Computed values

CdZnS2 (R3m), (11-20) face, thickness t = 8.0 Å
functional: LAK
IP: 6.45 eV

HfZr2S6 (C2/m), sheet, 1 monolayer
functional: optB86b-vdW
IP: 6.50 eV

HfSiO4 (Cmmm), (010) surface, 6.6 Å film
functional: HSE06@PBE
IP: 8.59 eV

Pb2P2S7 (C2), (001) face, thickness t = 14.6 Å
functional: DFT-PBEsol
IP: 5.85 eV

chalcopyrite silver gallium disulfide, (110) face, thickness t = 7.9 Å
functional: PBE+rVV10L
IP: 5.94 eV

KYS2 (R-3m), (11-20) surface, 4.1 Å film
functional: DFT-r2SCAN
IP: 5.56 eV

alpha-lithium metaborate, (010) face, thickness t = 10.9 Å
functional: DFT-r2SCAN
IP: 6.73 eV

InGaAlP3 (Cm), (010) face, thickness t = 7.9 Å
functional: r2SCAN+D3(BJ)
IP: 5.73 eV

IrAgTe4 (P21/c), (010) surface, 6.6 Å film
functional: DFT-PBEsol
IP: 4.69 eV

Li2TaNbO6 (Amm2), (010) face, thickness t = 6.6 Å
functional: DFT-PBEsol
IP: 7.84 eV

tetragonal TlInTe2 (I4/mcm), (101) surface, 10.9 Å film
functional: DFT-PBEsol
IP: 4.71 eV

BiSb3Te6, sheet
functional: PBE+D3
IP: 5.05 eV

Al5P3Sb2 (R3m), (11-20) face, thickness t = 4.1 Å
functional: optB88-vdW
IP: 5.55 eV

ferroelectric LiNbO3 (R3c), (11-20) surface, 7.7 Å film
functional: HSE06@PBE
IP: 8.32 eV

MgCd4Se2Te3 (I-4m2), (100) face, thickness t = 9.0 Å
functional: vdW-DF
IP: 5.35 eV

In2AlSbAs2 (P3m1), (11-20) face, thickness t = 4.4 Å
functional: PBE+D3(BJ)
IP: 5.17 eV